With PBE0-D3(BJ), we obtain for gaseous Fe(hfac)2 (hfac: hexafluoroacetylacetonato) a molecular dipole of 0.00 D, a HOMO level of -7.27 eV, a computed E_gap (HOMO-LUMO) of 4.06 eV, a zero-point vibrational energy of 354.3 kJ/mol, a standard molar entropy at 298 K of 727 J/(mol K) and a harmonic vibrational frequency of the most intense IR band of 1242 cm-1. Calculations on an N atom (bonded to 2 H and C, and to Cu of the surface) of intact adsorbed BuNH2 on pristine copper (111) substrate (areal coverage of 1.14 per square nanometer) with r²SCAN+rVV10 yield a N–H bond length of 1.02 Å, a N–C bond length of 1.48 Å, an adsorbate–substrate bond distance d(N–Cu) of 2.10 Å and a vertical distance above the highest heavy atom of the adsorbate-free surface of 2.3 Å. With r²SCAN+rVV10, we obtain for GaN(0001), with OH on three in four of the top Ga atoms and H2O on the rest, after adsorbing 1.9 HCl per nm² (1.05 nm² cell) (remark: a rebuilt layer, which a real surface needn't reach; from a provisional projection; the polar slab has an unscreened field; the starting surface has a lower form) a ⟨ICOHP⟩ of intact N–Ga back bonds, before modification, surface N sites taking up 1 added H of -5.75 eV and a post-modification mean ICOHP of surviving back bonds to Ga at surface N bonded to 1 added H of -5.59 eV. Calculations on N at the [1-210](10-13) STGB in hcp Ru (tilt axis [1-210], boundary plane (10-13)) (one impurity atom per 0.67 nm²) with r²SCAN (remark: only its sign was checked against measurements; the host has moments that may be an artifact) yield a Rice-Wang embrittlement energy per solute atom, signed negative for embrittlers and positive for cohesion enhancers, solute at its lowest-energy site on either fracture surface of -1.29 eV and a change in ideal work of separation per area, solute in its most stable free-surface site on either side of -0.31 J/m2. With CCSD(T)//ωB97X-D3(BJ), we obtain for IrFCl2⁻ formation by electron attachment to gas-phase IrFCl3 with loss of a neutral chlorine atom (remark: not checked against measurements) a thermochemical onset at 0 K of -1.00 eV. Calculations on interstitial N in 4H-SiC in P63mc (net spin 1 μB at charge 0 and 0 μB at charge -1, in a metastable form at charge -1) with DD-r²SCAN (remark: from an extrapolated curve; such barriers missed their lab check, and real ones can be far lower) yield a hole capture barrier Eb (classical, CCD, initial charge state q = -1) of 0.91 eV. Calculations on gaseous Mg(O2CH)2 (name: bis(formato)magnesium) with binary-encounter-Bethe (BEB) theory on Hartree-Fock orbitals with an ωB97M-V threshold (remark: not checked against measurements) yield an ionization rate constant Kiz for Maxwellian electrons at Te = 2 eV of 7.2e-17 m³/s, an ionization rate constant Kiz for Maxwellian electrons at Te = 3 eV of 8.6e-16 m³/s, an ionization rate constant Kiz for Maxwellian electrons at Te = 5 eV of 7.7e-15 m³/s and an ionization rate constant Kiz for Maxwellian electrons at Te = 10 eV of 5.2e-14 m³/s. With B2GP-PLYP-D3(BJ)//ωB97X-D3(BJ), we obtain for the gas-phase dissociation SiHI → SiI + H (remark: not checked against measurements) a BDE at 0 K of 2.95 eV.